| formula | functional | result |
|---|---|---|
| bilayer with MoSTe on top of W$_{0.25}$Mo$_{0.75}$S$_{2}$ | HSE06 with r2SCAN's spin-orbit shift | calculated lower sheet's gap 2.064 eV; calculated upper sheet's gap 1.490 eV |
| HfO$_{2}$ (001) (baddeleyite type)–Rh (111) interface | r2SCAN+rVV10 | spacing 1.84 Å |